## α-Al2O3 (R-3c), C on O's site next to a vacancy of O, charge +2, atom: C with 1 O at 1.75 Å and 3 Al at 1.96 to 2.13 Å, part of the defect
HSE06 ΔSCF on r2SCAN geometries results
remark: such values missed their lab check
core-level C 1s binding-energy shift (relative to C on Al's site at charge +1): -7.49 eV

## isolated neutral S–Pt atom pair, lowest electronic state found, relative to the separated-atom limit
scalar-relativistic LDA results
remark: not checked against measurements
interaction energy (0.7 Å apart): 563.5 eV
interaction energy (0.8 Å apart): 340.9 eV
interaction energy (0.9 Å apart): 205.8 eV

## am-Ga2O3, O atom (bonded to 3 Ga; 3.53 Å from the defect) at an O vacancy (charge +2; the missing O was bonded to 3 Ga; nearest metals Ga at 2.1 Å, Ga at 2.4 Å, Ga at 3.0 Å, Ga at 3.2 Å and Ga at 3.5 Å)
LAK on r2SCAN geometries results
remark: such values missed their lab check; a learned potential made the glass; the structure isn't a minimum in HSE06; includes a lasting rearrangement of the glass
quadrupole coupling C_Q of ¹⁷O: 6.42 MHz

## V_O at the 180° (010) domain wall in orthorhombic Pca2_1 HfO2, locally Pbca, tetragonal mode reversed, no shift of the polar layers, q = 0, 3-coordinate O site, defect at (0.25, 0.75, 0.25) in the nonpolar parent cell, 106 Å² of wall per defect
LDA on r2SCAN+rVV10 geometries results
remark: not checked against measurements
binding energy to the wall (positive if they attract): 0.015 eV
size of its energy difference between the two domains: 0.001 eV

## wurtzite GaN co-doped with Be (8.33% of cation sites) and Ti (8.33% of cation sites), zero stress, one Ga40Be4Ti4N48 special quasirandom structure (SQS)
r2SCAN results
remark: the same calculation in HSE06 missed its lab check
computed band gap (counting any defect levels): 2.08 eV

## substitutional Al atom in the top layer of Pd(111)
BEEF-vdW on rescaled rev-vdW-DF2 geometries results
remark: the same calculation in rev-vdW-DF2 missed its lab check on pure metals
substitution energy (Al taken from solid Al, Pd returned to solid Pd): -2.51 eV
segregation energy (from the like site 4.5 Å deep, negative if this site is favored): 0.22 eV

## lanthanum on hafnium's site in a stack of monoclinic HfO2(010) sandwiched between Pt(111) electrodes, 2.3 Å from the electrode surface plane at interface 1, coordinated by 7 O, 9.4×10¹³ cm⁻²
LAK results
remark: one site in one model; includes another atom's leaving its site; run without spin; only its sign was checked against measurements
shift of the electron barrier (positive if the effective work function rises): -0.02 eV

## SiHCl3 on Co/Si-terminated CoSi(100) with 7.7 preadsorbed O atoms/nm², lateral cell area: 1.17 nm²
r2SCAN+rVV10//rev-vdW-DF2 results
remark: the same calculation in rev-vdW-DF2 missed its lab check on clean surfaces; the surface itself rearranges; the energy of spin polarization is rev-vdW-DF2's; the layer rearranges into a lower form than its reference; an adsorbed state may be short-lived; it may split as it lands; a pose with a barely broken bond is lower; the layer has a lower arrangement that the search missed; the slab's lower magnetic state isn't used; it binds differently on the clean surface
change in adsorption energy from the clean surface (positive if weaker): 0.27 eV

## amorphous In2O3, O atom (bonded to 3 In; 2.72 Å from the defect) at an O vacancy holding two H (charge +2; as one H on metal and a hydroxyl; the missing O was bonded to 4 In; nearest metals In at 2.0 Å, In at 2.1 Å, In at 2.7 Å, In at 2.8 Å and In at 3.8 Å)
r2SCAN results
remark: not checked against measurements; a learned potential made the glass; without the cell's charged background, about 0.2 eV higher per unit of positive charge; with the core hole its sign may differ
initial-state O 1s binding-energy shift (relative to its element's mean in the defect-free film): 0.19 eV
initial-state O 1s binding-energy shift (relative to the same atom without the defect): 0.24 eV

## non-crystalline Ga-Zn oxide of metal composition Ga:Zn = 2:1, O atom (bonded to 3 Ga; 2.88 Å from the defect) at an O vacancy holding two H (charge 0; as two H on metals; the missing O was bonded to 3 Ga; nearest metals Ga at 1.9 Å, Ga at 2.0 Å, Ga at 2.4 Å, Ga at 3.3 Å and Ga at 3.4 Å)
LAK on r2SCAN geometries results
remark: such values missed their lab check; a learned potential made the glass
quadrupole coupling C_Q of ¹⁷O: 5.85 MHz

## reactant complex of the gas-phase insertion Pt(CH3)2(cod) + SiF2 → Pt(SiF2CH3)(CH3)(cod), singlet; cod: 1,5-cyclooctadiene
PW6B95-D3(BJ)//ωB97X-D3(BJ) results
remark: not checked against measurements
enthalpy at 298 K relative to the separated reactants: -59.3 kJ/mol

## gas-phase EI fragmentation pathway MoHF + e⁻ → MoF + H⁺ + 2e⁻
ωB97M-V//ωB97X-D3(BJ) results
remark: not checked against measurements
thermochemical threshold energy at 0 K: 16.05 eV